First-principles data

* bare C54-TiSi2(001), surface Ti atom (bonded to H and 8 Si, and to S of the adsorbate; level with the adsorbate-free surface's top heavy atom) beside reacted H2S (split into SH (on Si and Ti) and H (on Si and Ti)), coverage 0.64 per nm²: r2SCAN ΔSCF on r2SCAN+rVV10 geometries (remark: its lab check passed, but had no case like this; the thin slab distorts; the surface is metastable, as it has a lower form; its calibration, in a metal, may not carry over; other products may be lower) Ti 2p3/2 core-level binding energy relative to E_F (calibrated against one experimental peak) 453.98 eV
* (111) face of TiN with a full O adlayer, one-third H-capped, occupying the positions of the missing next N layer, surface Ti atom (bonded to 3 O, and to O and 2 Cl of the adsorbate; 1.1 Å above the adsorbate-free surface's top heavy atom) beside intact adsorbed MoOCl4, adsorbate coverage of 1.08 per nm²: r2SCAN ΔSCF on r2SCAN+rVV10 geometries (remark: its lab check passed, but had no case like this; an idealized termination; its calibration, in a metal, may not carry over; a bond of the surface opens; may include a change of magnetic state) Ti 2p3/2 core-level binding energy relative to E_F (calibrated against one experimental peak) 454.85 eV
* (001)-oriented anatase TiO2 after surface hydroxylation (4.7 × 10¹⁴ terminal OH groups/cm²), surface Ti atom (bonded to 5 O, and to Cl of the adsorbate; 1.6 Å below the adsorbate-free surface's top heavy atom) beside the adsorbed product of the step O-H* + TiCl4 → O-TiCl3* + HCl, adsorbate coverage of 0.78 per nm²: HSE06 ΔSCF on r2SCAN+rVV10 geometries (remark: its lab check passed, but had no case like this; the real surface's full reconstruction is left out; its calibration, in a metal, may not carry over; the product may have lower forms; less sure for a transition metal in a compound) Ti 2p3/2 binding energy (referenced to the vacuum level of the adsorbate-free surface, calibrated to one measured line) 463.73 eV